Simulation summary

- CrNaTe2 (No. 194): HSE computed electronic band gap 0.70 eV
- Ga3N2 (P-3m1): r²SCAN computed electronic band gap 0.00 eV